Simulation summary

[DFT-r2SCAN] Cu at the Σ19 (331)[1-10] symmetric tilt grain boundary in fcc Al, interstitial, 5.75 solute atoms per nm²: d_min(Cu-Al) = 2.42 angstrom, shortest Cu–Cu interatomic distance = 2.82 angstrom, normal expansion relative to the clean grain boundary = 0.53 angstrom